DFT results

triclinic CsH2N (space group P1), neutral H_i, 52-atom cell by HSE06 => calculated largest energy gap near the Fermi level 2.776 eV, calculated occupied-unoccupied gap 0.000 eV
rhombohedral Pd4Zr3 (space group R-3), Cu_Pd (site 2 of 3), 1 in 16 by rev-vdW-DF2 (remark: doubtful: it includes the strain energy of another functional's geometry) => ΔE_sub 1.12 eV